formula, symmetry, system, theory, remark, N(E) within ~0.2 eV of E_F [states/eV per atom]
Ga7 Ti1, Fm-3m, +0.5% biaxial strain parallel to (001), LDA, -, 0.543
Ag4 Sc5 Sn1, P4/mmm, constrained to the Sc5Ag4Al lattice, OFR2, "doubtful: the average over energy may be far from the value at the Fermi level itself, and can even change the other way", 0.811